Calculated properties

- FeCo6Pt7 [C2/m]: PET-OMat-S (machine-learned potential) bulk modulus K 137 GPa
- In2B2N3P [Imm2]: DFT-r2SCAN m_h* (harmonic average over directions) 0.294 m_0